Calculated properties

RPBE//r2SCAN+rVV10 predicts that the etch step (*Si)GeH2F + H2O(g) → *SiH + GeH2F(OH)(g) (H2O breaking the last Ge-Si back bond) on H/Si(111) at a coverage of one H on every top-layer Si atom (1.15 nm² supercell) (remark: r2SCAN+rVV10 missed its lab check on barriers) has a barrier height ΔE‡ above the adsorbed pre-reaction complex of 1.65 eV, an E(TS) − E(separated reactants) of 1.66 eV and a reverse barrier from the adsorbed products of 1.60 eV. optB88-vdW//r2SCAN+rVV10 predicts that the reaction O-H* + Ru(EtCp)2 → O-Ru(EtCp)* + EtCpH (Ru(EtCp)2 = bis(ethylcyclopentadienyl)ruthenium) at a full inhibitor layer of acetylacetone (enol) (bound by Hacac + OH* → C5H7O2* + H2O; 3.3 per nm²) on a-HfO2 with a surface OH coverage of 6.7 per nm² (1.19 nm² surface unit cell) (remark: not checked against measurements; a higher saddle may lie on the way; a surface atom is drawn up, over an unknown barrier; an unconfirmed saddle; crowded by its periodic images; one patch of a glass that a learned potential made) has a barrier height measured from the adsorbed state of 4.03 eV. r2SCAN+rVV10 predicts that the reaction Si2H6(g) → Si2H5* + H* (dissociative adsorption; Si2H5 goes to the Ge atom and H to the Si atom) at the two atoms of one dimer (bare Ge and bare Si) on clean Ge(001)-(2×1) surface (surface cell area 2.56 nm²) (remark: this method missed its lab check on barriers) has a ΔE‡ (from the adsorbed state) of 0.30 eV, an apparent activation energy (TS relative to the separated reactants) of -0.30 eV, an energy barrier of the reverse step of 1.83 eV and a maximum uphill energy along the reaction pathway, from any state to any later one of 0.30 eV. rev-vdW-DF2//r2SCAN+rVV10 predicts that the reaction Ge-H* + GeH4 → Ge-GeH3* + H2 on Ge(100) (2×1) reconstructed surface with every dimer atom capped by one H (1.28 nm² surface unit cell) (remark: r2SCAN+rVV10 missed its lab check on barriers; other bonds change too) has a barrier height measured from the adsorbed state of 1.56 eV and an apparent barrier (transition state vs. separated reactants) of 1.37 eV. rev-vdW-DF2//r2SCAN+rVV10 gives the reaction OH* + CF3C2H4SH → C3H4F3S* + H2O on a-Al2O3 with a surface OH coverage of 7.2 per nm² (1.11 nm² surface unit cell) (remark: r2SCAN+rVV10 missed its lab check on barriers; a lower path may exist; one patch of a glass that a learned potential made; the slab has a lower form) a barrier height measured from the adsorbed state of 0.88 eV and an apparent barrier (transition state vs. separated reactants) of 0.03 eV. HSE06-D3(BJ)//r2SCAN+rVV10 gives the ligand transfer F* + Al(CH3)3 → CH3* + AlF(CH3)2, which hands CH3 to a top Si atom (originally bonded to 3 N and 1 F) on β-Si3N4(0001) with 6.0 F and 6.0 NH per nm² (1.50 nm² cell) (remark: r2SCAN+rVV10 missed its lab check on barriers; a higher saddle may lie on the way) a barrier height measured from the adsorbed state of 1.50 eV, an energy of the transition state relative to the isolated reactants of 0.74 eV, a reverse barrier from the adsorbed products of 1.76 eV and an effective barrier including desorption, defined as the largest rise from any state to a later state of 1.50 eV. RPBE//r2SCAN+rVV10 predicts that the reaction AlHMe2 → AlMe2* + H* (dissociative adsorption) on bare Ir(111) (1.02 nm² cell) (remark: r2SCAN+rVV10 missed its lab check on barriers; a higher saddle may lie on the way; the saddle covers only a later part of the step; the saddle may be that of another motion) has a barrier height with respect to the start of the path of 0.04 eV and an apparent activation energy (TS relative to the separated reactants) of -2.20 eV. rev-vdW-DF2//r2SCAN+rVV10 predicts that the etch step (*O)2SiF2 + HF(g) + H2O(g) → (*O)SiF3 + *OH + H2O(g) (HF breaking the Si-O back bond, with H2O as the proton's relay) on amorphous SiO2 with 4.1 OH per nm² (at a site where one Si atom starts bonded to F at 1.58, F at 1.58, O at 1.59, O at 1.61 Å, 1.45 nm² cell) (remark: r2SCAN+rVV10 missed its lab check on barriers; one patch of a glass that a learned potential made; one site of one small amorphous model; the reference surface relaxed to a lower form; the surface is metastable, as it has a lower form) has a barrier height measured from the adsorbed state of 0.74 eV, an energy of the transition state relative to the isolated reactants of -0.48 eV and a reverse barrier from an intermediate of 0.70 eV. rev-vdW-DF2//r2SCAN+rVV10 gives the reaction O-H* + Si3H8 → O-SiH2(SiH3)* + SiH4 on a-Si2N2O with NH2, OH and NH surface densities of 1.7, 3.4 and 3.4 nm⁻² (1.18 nm² surface unit cell) (remark: r2SCAN+rVV10 missed its lab check on barriers; its edge-sharing tetrahedra may be unusually reactive; one patch of a glass that a learned potential made; the slab has a lower form) a barrier height measured from the adsorbed state of 1.58 eV and an apparent barrier (transition state vs. separated reactants) of 1.05 eV. optB88-vdW//r2SCAN+rVV10 gives the reaction Mo(C6H6)2 → C12H11Mo* + H* (by C-H scission) at a full inhibitor layer of aniline (bound by aniline → C6H6N* + ½ H2; 2.0 per nm²) on clean W(110) surface (1.48 nm² surface unit cell) (remark: not checked against measurements; a spectator ligand has slipped on or left its metal; an unconfirmed saddle; other bonds change too) a barrier height measured from the adsorbed state of 1.60 eV. HSE06-D3(BJ)//r2SCAN+rVV10 gives the reaction H* + H* → H2(g) (recombinative desorption) at the two atoms of one dimer (Si-H and Si-H) on otherwise clean Si(001)-2×1 with one C atom in the nearest top site of the same kind that isn't bonded to the site (surface cell area 2.36 nm²) (remark: r2SCAN+rVV10 missed its lab check on barriers) an activation energy of 2.43 eV and a reverse barrier from the adsorbed products of 0.45 eV. RPBE//r2SCAN+rVV10 gives the reaction SiH3(nBu) → SiH2(nBu)* + H* (SiH3(nBu) = butylsilane) on pristine TiN(100) (1.16 nm² surface unit cell) (remark: r2SCAN+rVV10 missed its lab check on barriers) a barrier height measured from the adsorbed state of 0.79 eV and an apparent barrier (transition state vs. separated reactants) of 1.32 eV.